Formula, Symmetry, Functional, Result
Rh3VZn2, "P4/mmm, tetragonal", DFT (r2SCAN), abs(C_Q) for Zn 0.456 MHz; max. NQR freq. (Zn) 0.135 MHz
Ba2BiOSbSr2, "I4mm, tetragonal", r²SCAN+rVV10, abs(C_Q) for Bi 6.89 MHz; max. NQR freq. (Bi) 1.15 MHz; EFG V_zz (Sb) -0.61 ×10²¹ V/m²; Sb quadrupolar asymmetry parameter η_Q 0.00; abs(C_Q) for Sb 7.97 MHz; max. NQR freq. (Sb) 2.39 MHz
BNNiSr, "P4/nmm, tetragonal", DFT (r2SCAN), abs(C_Q) for Ni 9.45 MHz; max. NQR freq. (Ni) 4.72 MHz; EFG V_zz (B) -2.19 ×10²¹ V/m²; B quadrupolar asymmetry parameter η_Q 0.00; abs(C_Q) for B 2.15 MHz; max. NQR freq. (B) 1.07 MHz
NiV3Zr2, "R-3m, rhombohedral", DFT (r2SCAN), abs(C_Q) for V 3.09 MHz; max. NQR freq. (V) 0.662 MHz; EFG V_zz (Ni) -1.30 ×10²¹ V/m²; Ni quadrupolar asymmetry parameter η_Q 0.04; abs(C_Q) for Ni 5.09 MHz; max. NQR freq. (Ni) 2.55 MHz
Al3Au4GeSr2, "P-4m2, tetragonal", DFT (r2SCAN), abs(C_Q) for Ge 26.2 MHz; max. NQR freq. (Ge) 4.36 MHz
H6LiMn3O24Se8, "R-3, rhombohedral", r²SCAN+U, abs(C_Q) for Mn 9.36 MHz; max. NQR freq. (Mn) 2.56 MHz; EFG V_zz (H) 2.71 ×10²¹ V/m²; H quadrupolar asymmetry parameter η_Q 0.16; abs(C_Q) for H 0.187 MHz; max. NQR freq. (H) 0.148 MHz
La3BiTe3, R-3, r²SCAN+rVV10, abs(C_Q) for Bi 30.0 MHz; max. NQR freq. (Bi) 5.01 MHz; EFG V_zz (Te) -3.92 ×10²¹ V/m²; Te quadrupolar asymmetry parameter η_Q 0.84
C16H20N10O4S2Zn, "P-1, triclinic", r²SCAN+rVV10, abs(C_Q) for S 36.0 MHz; max. NQR freq. (S) 18.0 MHz
Nb3ZnN, Cmcm, DFT (r2SCAN), abs(C_Q) for N 0.637 MHz; max. NQR freq. (N) 0.556 MHz
BaCoGa6, "P4/mmm, tetragonal", DFT (r2SCAN), abs(C_Q) for Co 88.0 MHz; max. NQR freq. (Co) 18.9 MHz
CrPtZr2, "P4/mmm, tetragonal", DFT (r2SCAN), abs(C_Q) for Cr 11.6 MHz; max. NQR freq. (Cr) 5.78 MHz
Sc4PdGa2Al, R-3m, DFT (r2SCAN), abs(C_Q) for Ga 0.873 MHz; max. NQR freq. (Ga) 0.437 MHz; EFG V_zz (Al) -0.30 ×10²¹ V/m²; Al quadrupolar asymmetry parameter η_Q 0.00; abs(C_Q) for Al 1.08 MHz; max. NQR freq. (Al) 0.324 MHz